Ba₂CdAsBi(110) surface (Cmc2₁), film 13.7 angstroms in thickness
functional: PET-OMAD-S (machine-learned potential)
surface energy γ: 0.57 J m⁻²

TiNb3C2N2 (I4/mmm), (100) surface, 10.9 Å film
functional: optB88-vdW
remark: doubtful: it includes the strain energy of another functional's geometry
surface energy γ: 1.66 J m⁻²

CsRbY2Se4 (P-6m2), (11-20) surface, 6.3 Å film
functional: HSE06
surface energy γ: 0.56 J m⁻²

ZrPt₅Zn₄(110) surface (P4/mmm), film 8.2 angstroms in thickness
functional: LDA
remark: doubtful: it includes the strain energy of another functional's geometry
surface energy γ: 2.27 J m⁻²

IrRh₃(110) surface (Pmmm), film 8.8 angstroms in thickness
functional: PBEsol
surface energy γ: 2.52 J m⁻²

PdPtSb₂(10-10) surface (P-3m1), film 3.6 angstroms in thickness
functional: r²SCAN
surface energy γ: 0.68 J m⁻²

ordered Sr₀.₅Ca₁.₅Zn(110) surface (P4mm), film 5.3 angstroms in thickness
functional: HISS
remark: doubtful: it includes the strain energy of another functional's geometry
surface energy γ: 0.50 J m⁻²

BaCdAsF(100) surface (P4/nmm), film 13.1 angstroms in thickness
functional: WC
remark: doubtful: it includes the strain energy of another functional's geometry
surface energy γ: 0.76 J m⁻²

Pb3CdS4 (Imm2), (100) surface, 10.1 Å film
functional: optB88-vdW
surface energy γ: 0.62 J m⁻²

ScAu2Si (Cmcm), (110) surface, 11.1 Å film
functional: r²SCAN
surface energy γ: 1.46 J m⁻²

BaIrPtO₆(11-20) surface (P312), film 7.9 angstroms in thickness
functional: HSE06
surface energy γ: 1.06 J m⁻²

ZrPt₇Ge₂(100) surface (I4/mmm), film 6.0 angstroms in thickness
functional: r²SCAN
surface energy γ: 1.86 J m⁻²

V₅S₄(101) surface (I4/m), film 8.8 angstroms in thickness
functional: HISS
remark: doubtful: it includes the strain energy of another functional's geometry
surface energy γ: 1.62 J m⁻²

BaIrGe(100) surface (P4/nmm), film 8.4 angstroms in thickness
functional: HSE06
remark: doubtful: it includes the strain energy of another functional's geometry
surface energy γ: 0.77 J m⁻²

YPd₂Si(10-10) surface (P6₃/mmc), film 11.0 angstroms in thickness
functional: AM05
remark: doubtful: it includes the strain energy of another functional's geometry
surface energy γ: 1.87 J m⁻²

CdHg3Se2Te2 (R3m), (11-20) surface, 11.2 Å film
functional: r²SCAN
surface energy γ: 0.17 J m⁻²

CuAsSe(100) surface (Pnma), film 5.8 angstroms in thickness
functional: optB88-vdW
remark: doubtful: it includes the strain energy of another functional's geometry
surface energy γ: 0.53 J m⁻²

NbW₂Ge₂Si₄(110) surface (I4mm), film 6.9 angstroms in thickness
functional: PBEsol
surface energy γ: 2.27 J m⁻²

CoPt₂(10-10) surface (P-62m), film 18.9 angstroms in thickness
functional: MEAM (force field)
surface energy γ: 1.82 J m⁻²

Rh₂Pd(0001) surface (P-3m1), film 19.8 angstroms in thickness
functional: r²SCAN
surface energy γ: 2.48 J m⁻²

ordered In₀.₅Ga₀.₅P(11-20) surface (R-3m), film 4.0 angstroms in thickness
functional: HSE06
surface energy γ: 0.63 J m⁻²

Hf₂Ni₃Cu₄(001) surface (C2/m), film 12.0 angstroms in thickness
functional: HSE06
remark: doubtful: it includes the strain energy of another functional's geometry
surface energy γ: 1.57 J m⁻²

L-Mg₂NF(110) surface, film 5.9 angstroms in thickness
functional: PBEsol
surface energy γ: 2.06 J m⁻²

Y₃Ag₂Al(10-10) surface (P-3m1), film 17.5 angstroms in thickness
functional: r²SCAN
surface energy γ: 1.16 J m⁻²

Nb4VMn5 (P4/mmm), (110) surface, 8.5 Å film
functional: r²SCAN
remark: doubtful: the cells may be in different spin or electronic states, so their differences needn't come from the stated change
surface energy γ: 2.15 J m⁻²

Co₄ZnGa₃(110) surface (P4/mmm), film 6.0 angstroms in thickness
functional: HISS
remark: doubtful: it includes the strain energy of another functional's geometry
surface energy γ: -0.22 J m⁻²

PtNi2Sn4 (R-3m), (10-11) surface, 10.7 Å film
functional: PET-OMat-S (machine-learned potential)
surface energy γ: 0.80 J m⁻²

HfNb₁₁(010) surface (Cmmm), film 20.9 angstroms in thickness
functional: PET-MAD-S 1.6 (machine-learned potential)
surface energy γ: 2.20 J m⁻²

NbCrP (P-62m), (10-10) surface, 22.1 Å film
functional: PBEsol
surface energy γ: 2.68 J m⁻²

ZrCoGe(100) surface (P4/nmm), film 5.7 angstroms in thickness
functional: MACE-MPA-0 (machine-learned potential)
surface energy γ: 2.06 J m⁻²

V₄Rh₅(100) surface (I4/mmm), film 8.0 angstroms in thickness
functional: r²SCAN
surface energy γ: 2.65 J m⁻²

HgZnSSe (P2221), (110) surface, 16.3 Å film
functional: Stillinger-Weber (force field)
surface energy γ: 0.78 J m⁻²